[LDA+U] ScFeO3 (P4mm, tetragonal): calculated band gap = 2.4 eV
[DFT (PBEsol)] LiAlTiSe4 (I-4): calculated band gap = 1.4 eV
[DFT (PBEsol)] Cd2Hg2STe3 (P3m1, trigonal): shear modulus (Hill average) = 12.91 GPa, Young's modulus (Hill average) = 35.26 GPa, elastic constant C11 = 60.68 GPa, elastic constant C12 = 37.44 GPa, elastic constant C13 = 30.60 GPa, elastic constant C33 = 75.29 GPa
[DFT (PBEsol)] Ni6InSb (P4/mmm): lowest optical phonon at the zone centre (negative if imaginary) = 113.6 cm⁻¹
[vdW-DF2] Ti2NbMoCo4Al4 (Cm, monoclinic): density of states within about 0.4 eV of the Fermi level = 0.791 states/eV per atom
[DFT (r2SCAN)] Ag2SnSTe2 (P3m1, trigonal): volume = 24 Å³ per atom
[SCAN] Mg2Lu2O5 (P63/mmc, hexagonal): mean electron effective mass = 0.40 electron masses
[OFR2] PdAu2Zn5 (I4/mmm, tetragonal), pressure: 12 GPa: calculated band gap = 0.0 eV
[DFT (PBEsol)] Fe3CoPt2 (P2/m): shortest distance from Pt to its first shell of neighbours = 2.592 Å, longest distance from Pt to its first shell of neighbours = 3.007 Å
[DFT (PBEsol)] Ca3V2O8 (C2/m), -0.75% uniaxial strain along [010]: volume = 13 Å³ per atom
[PET-OMat-S (machine-learned potential)] HgMgTe2 (P3m1, trigonal): formation energy = -0.5 eV per atom
[AM05] V4CrMn3 (P4/mmm, tetragonal): density of states within about 0.2 eV of the Fermi level = 0.653 states/eV per atom
[DFT (r2SCAN)] Mo3GeSi5 (I4mm, tetragonal), under biaxial strain of -1% in the (110) plane: volume = 13 Å³ per atom
[MS-PBEl] BaCa3O4 (Cmmm, orthorhombic): formation energy = -2.7 eV per atom
[rev-vdW-DF2] Mg2TeCl2 (P-3m1, trigonal): mean electron effective mass = 0.39 electron masses
[mBJ] Ca2SnSe4 (Cmmm, orthorhombic): onset of strong absorption (10 per μm) = 2.651 eV, reflectance at 589 nm = 21.03 %, refractive index at 589 nm = 2.675, extinction coefficient at 589 nm = 0.206, refractive index at 193 nm = 2.219, extinction coefficient at 193 nm = 2.296